When the (10-10) surface of α-NaS [P-62m] (11.0 Å film) is calculated with PBEsol, the ionization potential is 3.69 eV.
When Co4Pd3 (100) [C2/m] (5.2 Å thick layer) is calculated with PET-OMat-S (machine-learned potential), the surface energy is 1.89 J/m2.